First-principles data

[HSE06+D3(BJ)] Se10 Sn1 Zr4 [C2/m, #12]: calculated smallest direct gap = 1.306 eV
[PBEsol] Ge1 Hf2 [I4/mcm, #140], under uniaxial strain of +3% in the [110] direction, other dimensions fixed (remark: doubtful): energy relative to the unstrained cell = 12.77 meV/atom